DFT results

HSE06 predicts that an O vacancy near the SiO₂/polar-GaN interfaces (4.1 Å into the amorphous SiO2 from interface 2, the N face, (000-1), of GaN against SiO2, at a site bonded to 2 Si) (remark: one site in one model; a metastable level; this method missed its lab check) has a +2/+1 CTL relative to the GaN VBM of 1.10 eV, an Ec − E(+2/+1), GaN of 2.11 eV, an ε(+2/+1) − E_VBM, a-SiO₂ of 2.13 eV, a (+2/+1) charge transition level below the CBM of amorphous SiO₂ of 5.34 eV, a +1/0 CTL relative to the GaN VBM of 0.81 eV and an Ec − E(+1/0), GaN of 2.41 eV.
optB88-vdW//rev-vdW-DF2 predicts that the reaction cyclo[CCHCHCCHCH]* → CHCHCCHCHC* on W(110) (remark: the same calculation in rev-vdW-DF2 missed its lab check) has a forward activation barrier from the adsorbed reactant of 0.77 eV.
HISS predicts that Ba at the Hf position (Ba_Hf) in monoclinic hafnium oxide (net spin 1 μB at charge -1 and 0 μB at charge -2) (remark: one charge is never the lowest (negative U); the host also self-traps holes; such values missed their lab check) has a vertical emission energy for radiative hole capture at charge state -2 of 0.61 eV and a vertical optical ionization energy, hole to the valence band, initial charge state -1 of 3.78 eV.
PBEsol ΔSCF on HSE06 geometries gives a Zn atom (bonded to 2 O at 1.92 to 2.04 Å and 1 In at 2.60 Å; 1.5 Å from the defect's centre; 2.5 Å into the amorphous In3GaZn2O8 from the interface) at an O vacancy (charge 0; 2.8 Å into the amorphous In3GaZn2O8 from the interface) in a stack of amorphous Al₂O₃ on an amorphous In₃GaZn₂O₈ substrate (remark: atoms' shifts narrowly missed their lab check; one small model of the interface; includes a wider rearrangement of the stack) a Zn 2p chemical shift relative to the same atom in the absence of the defect of 0.10 eV, a contribution of initial-state effects to the zinc 2p XPS shift compared with the same atom without the defect of 0.79 eV and a final-state contribution to the Zn 2p core-level shift relative to the same atom without the defect of -0.69 eV.
LAK + Boltzmann transport with a constant mean free path predicts that filled skutterudite Co₄SnSb₁₂ (r2SCAN structure) (remark: the same calculation in r2SCAN missed its lab check) has a 295 K ordinary Hall coeff. (low field, − for electrons, + for holes) of -4.04 ×10⁻¹⁰ m³/C.
HSE06-D3//r²SCAN+rVV10 gives iPrOH adsorbed on dried amorphous SiO2, with strained, exposed Si and 1.4 free OH per nm² (coverage 0.69 per nm², reacted: split into C3H7O (on Si) and H (on O), 1 O-H bond opened) (remark: the same calculation in r2SCAN+rVV10 missed its lab check; one small patch, and a learned potential made the glass; the surface is metastable, as it has a lower form; other products may be lower) a reactive adsorption energy relative to the gas-phase molecule (negative = exothermic) of -2.43 eV.
PBEsol on r²SCAN geometries gives glide on (110) with slip vector 1/2[11̄0] in TiC (titanium carbide) (Fm3̄m) (remark: not checked against measurements) an unstable stacking fault energy γ_usf with relaxation only normal to the slip plane of 2627 mJ/m².
r²SCAN+rVV10 gives non-polar orthorhombic (Pbcn) HfO2 with Y on 6.25% of the cation sites, compensating vacancies on 1.56% of the O sites and uncompensated vacancies on 1.56% of the O sites (stress-free, one quasi-random Hf30Y2O62 cell) (remark: an electronic state is unsure) an effective coordination number of yttrium of 5.4, a mean interatomic distance from Y to its bonded neighbors of 2.232 Å, an effective coordination number of hafnium of 5.7, a mean interatomic distance from Hf to its bonded neighbors of 2.076 Å, an effective coordination number of oxygen of 2.9 and a mean interatomic distance from O to its bonded neighbors of 2.082 Å.
HSE06-D3(BJ)//r²SCAN+rVV10 with a CCSD(T) cluster correction predicts that the etch step (*Si)2(*SiH)CH + HCl(g) → (*Si)(*SiH)CH2 + *SiCl (HCl breaking the C-Si back bond; C in place of the reacting Si atom) on (2×1)-reconstructed Si(100) surface with each dimer atom capped by a single H (1.18 nm² cell) (remark: not checked against measurements) has an adsorption energy ΔE_ads of the unreacted species (more negative = more strongly bound) of -0.22 eV and a ΔE (separated reactants → product) of -0.28 eV.
PBEsol gives the Σ5 (001) twist grain boundary in bcc Mo (remark: not checked against measurements) a work of separation per unit area of 5.04 J m-2.
r²SCAN+rVV10 predicts that yttrium-doped wurtzite Ga₀.₇₅Sc₀.₂₅N (16.7% of cation sites) (stress-free, one quasi-random Ga28Sc12Y8N48 cell) (remark: not checked against measurements) has a static dielectric constant perpendicular to c at fixed strain of 11.47 and a low-frequency dielectric constant for E ∥ c, clamped cell of 15.50.
r²SCAN+rVV10 gives the reaction Al-N + HCl → Al-Cl + H-N of one molecule with one Al-N bond in non-crystalline AlN (at one 1.85 Å bond picked for a low transition state, with the attacked Al bonded to 4 N, and the leaving N to 4 Al at angles of 88°, 92° and 113° to the bond) (remark: this method missed its lab check on reaction energies; a learned potential made the glass; other bonds change too; the search is unsure in glasses with a metal; the molecule falls apart with no barrier; the attacked bond doesn't fully break) a free energy change of the reaction at 25 °C with every gaseous species at 1 bar of 0.06 eV, a free energy change of the reaction at 400 °C with every gaseous species at 1 bar of 0.68 eV and a free energy change of the reaction at 900 °C with every gaseous species at 1 bar of 1.48 eV.
PBEsol + Landauer transport gives Mn at the symmetric tilt GB in hcp Ru with boundary plane (112̄2) and tilt axis [11̄00] (substituting for Ru, 4.23 solute atoms per nm²) (remark: the same calculation in r2SCAN missed its lab check on pure metals' clean boundaries; the functionals differ widely on the added resistance; what a magnetic solute adds depends strongly on the functional; may not be converged) a RA of the spin-up channel alone of 0.930 fΩ m² and a spin-down channel area-specific resistance of 1.11 fΩ m².
r²SCAN on HSE06 geometries gives Cu at the Al position (Cu_Al) in α-alumina (charge -1, spin 1/2, about C1 symmetry, nucleus: O with 3 Al at 1.80 to 1.91 Å and 1 Cu at 2.16 Å, 2.16 Å from the atom with the most spin) an eQV_zz/h at the ¹⁷O nucleus of 2.30 MHz and a local spin population from Voronoi analysis of 0.023 electrons.
harmonic transition-state theory on r²SCAN+rVV10//rev-vdW-DF2 predicts that loss of one H atom from adsorbed NH₂ to the surface, forming NH* and H*, on Al-terminated CuAl₂(001) (θ phase) (remark: the same calculation in rev-vdW-DF2 missed its lab check on barriers) has a base-10 logarithm of the forward reaction rate constant in s⁻¹ at 200 °C of 0.2, a base-10 logarithm of the forward reaction rate constant in s⁻¹ at 300 °C of 2.5, a base-10 logarithm of the forward reaction rate constant in s⁻¹ at 400 °C of 4.1 and a log10 of the backward rate constant in site⁻¹ s⁻¹ at 300 °C and unit coverages of 1.0.
PBEsol ΔSCF on r²SCAN geometries gives an O atom (bonded to 4 Hf at 2.12 to 2.33 Å; 2.5 Å from the defect's centre; 4.3 Å into the monoclinic HfO2(010) from the electrode's outer plane) at an O vacancy (2.0 Å into the monoclinic HfO2(010) from the electrode's outer plane) in a stack of (010)-oriented monoclinic HfO₂ between two (001)-oriented TiN electrodes with O added at an areal density of 3.7 nm⁻² (remark: atoms' shifts narrowly missed their lab check; one small model of the interface; a lower structure may be missing) an O 1s chemical shift relative to the same atom in the absence of the defect of 0.12 eV, a contribution of initial-state effects to the oxygen 1s XPS shift compared with the same atom without the defect of 0.39 eV and a final-state contribution to the O 1s core-level shift relative to the same atom without the defect of -0.27 eV.
optB86b-vdW on r²SCAN geometries predicts that Mn at the Ti position (Mn_Ti) in TiSi₂ (titanium disilicide) (Fddd) (remark: not checked against measurements) has a Mn impurity formation energy, referenced to bulk Mn and bulk Ti of 1.10 eV.
RPBE//r²SCAN+rVV10 gives the etch step *TiCl + *Cl → TiCl2(g) (the Ti is an adatom, and takes Cl from the terrace) on Ti(0001) with 0.8 Cl/nm² on the terrace (1.19 nm² cell) (remark: not checked against measurements; its electronic state is in doubt; r2SCAN+rVV10's magnetism here may be an artefact; the open-shell product is less sure; the saddle may be that of another motion) an overall energy barrier, desorption included (largest energy rise from any state to any later state) of 3.58 eV.
harmonic transition-state theory on optB88-vdW//rev-vdW-DF2 gives the reaction Al(CH3)3Cl* → Al(CH3)3* + Cl* on Al/Ir-terminated IrAl(110) (remark: the same calculation in rev-vdW-DF2 missed its lab check on barriers; a bond is so stretched that an adsorbate may be little more than its pieces; further bonds break past the saddle) a log10 of the backward rate constant in site⁻¹ s⁻¹ at 300 °C and unit coverages of 5.5.
r2SCAN gives an In atom (bonded to 5 O; 3.58 Å from the defect) at an O vacancy holding one H (charge +1; as H on metal; the missing O was bonded to 1 In and 2 Zn; nearest metals In at 1.8 Å, Zn at 2.1 Å, Zn at 2.7 Å, In at 3.6 Å and In at 3.6 Å) in non-crystalline In-Zn oxide of metal composition In:Zn = 5:1 (remark: such values missed their lab check, which had only other elements; a learned potential made the glass) a ¹¹⁵In NMR quadrupolar coupling parameter C_Q of -65 MHz and a ηQ of 0.83.
HSE06 ΔSCF on r²SCAN+rVV10 geometries predicts that a surface In atom (bonded to 4 O, and to Cl of the adsorbate; 0.8 Å below the adsorbate-free surface's top heavy atom) beside the adsorbed product of the step HfCl4 → HfCl3* + Cl* on bare (111) surface of cubic bixbyite In₂O₃ (coverage 0.56 per nm²) (remark: its lab check passed, but had no case like this; the product may have lower forms) has an EB(In 3d5/2) − EB(substrate In 3d5/2) of 0.38 eV.
transition-state theory on rev-vdW-DF2//r²SCAN+rVV10 gives tricarbonyl(trimethylenemethane)ruthenium adsorbed on a full inhibitor layer of butanethiol (bound by BuSH + OH* → C4H9S* + H2O; 3.0 per nm²) on hydroxylated monoclinic ZrO2(-111), with 4.5 bridging OH per nm² (1.33 nm² cell) (remark: not checked against measurements; with estimated vibrations) a kB T² d ln k_des/dT for molecular desorption at 250 °C of 0.52 eV, a log10 of the first-order rate constant for molecular desorption in s⁻¹ at 150 °C of 11.4 and a log10 of the first-order rate constant for molecular desorption in s⁻¹ at 250 °C of 12.6.
r2SCAN predicts that a Ga atom (bonded to 4 O; 3.05 Å from the defect) at an O vacancy holding one H (charge -1; as H on metal; the missing O was bonded to 1 Ga and 2 Zn; nearest metals Ga at 1.8 Å, Zn at 2.1 Å, Zn at 2.6 Å, In at 2.9 Å and Ga at 3.1 Å) in InGaZnO₄ in a low-density amorphous state at 5.53 g/cm³ (remark: such values missed their lab check; a learned potential made the glass; the structure isn't a minimum in HSE06; it may ionize in a larger cell; metals trap two of the electrons, and in HSE06 such forms are almost never as stable as charge +1; includes a lasting rearrangement of the glass) has a ⁷¹Ga quadrupolar coupling constant C_Q of -12.6 MHz and a ηQ of 0.60.
PBEsol ΔSCF on r²SCAN+rVV10 geometries predicts that a surface Ni atom (bonded to H and 4 Si, and to Si of the adsorbate; 0.2 Å above the adsorbate-free surface's top heavy atom) beside reacted trisilylamine (split into H7NSi3 (on Ni and Si), H (on Si) and H (on Ni)) on pristine NiSi(010) in the Pnma setting with b as the smallest lattice parameter (coverage 0.89 per nm²) (remark: its lab check passed, but had no case like this; the thin slab distorts; the surface is metastable, as it has a lower form; other products may be lower) has an EB(Ni 2p3/2) − EB(substrate Ni 2p3/2) of 0.07 eV.